Computed values

We ran HSE06 ΔSCF on r2SCAN+rVV10 geometries on a surface O atom (bonded to Si, and to V of the adsorbate; 0.4 Å below the adsorbate-free surface's top heavy atom) beside the adsorbed product of the step O-H* + VO(OiPr)3 → O-VO(OiPr)2* + iPrOH on α-cristobalite SiO₂(101) slab with single (Q3) silanols at a coverage of 4.9 nm⁻² (adsorbed at a surface density of 0.61 × 10¹⁴ per cm²) (remark: its lab check passed, but had no case like this; the product may have lower forms) and found that its O 1s BE (vs. E_vac of the adsorbate-free surface, one-point calibration to experiment) is 537.19 eV and its O 1s core-level shift with respect to the substrate line is -0.76 eV.